Within r2SCAN's harmonic phonons, ilmenite-type MgSnO3 [R-3] is found to have a zero-point shift of the gap at a fixed lattice, with r2SCAN's phonons of -490 meV and a shift of the gap at 300 K at a fixed lattice, with r2SCAN's phonons of -587 meV.
luzonite Ga0.75Al0.25As [P-43m] was studied in r2SCAN's harmonic phonons, where its zero-point shift of the gap at a fixed lattice, with r2SCAN's phonons equals -43 meV and its shift of the gap at 300 K at a fixed lattice, with r2SCAN's phonons equals -105 meV.